A surface Ru atom (bonded to 9 Ru, and to Hf of the adsorbate; 0.1 Å above the adsorbate-free surface's top heavy atom) beside intact adsorbed Hf(MeCp)2Me(OMe) on clean (0001) surface of ruthenium (surface coverage 0.63 nm⁻²) was studied in r2SCAN on r2SCAN+rVV10 geometries (remark: partly dissociated, with a bond stretched by over 18%; at best metastable, as a reacted form is lower), where its Bader atomic charge q(Ru) in the electronic ground state equals 0.01 e and its Ru Bader charge (core-hole state, incl. hole charge) equals -0.26 e.